r2SCAN+rVV10 gives K2Ag2SiTe4 (Ibam) a formation energy per atom of -0.5 eV per atom.

DFT-r2SCAN predicts that ordered Mg0.5Zn0.5O (P3m1) has a formation energy per atom of -2.2 eV per atom.

r2SCAN+rVV10 predicts that ZnCs2Si2As4 (P42/mcm) has a formation energy per atom of -0.3 eV per atom.

r2SCAN+U gives PdMnK2Cl6 (P21/c) a formation energy per atom of -1.6 eV per atom.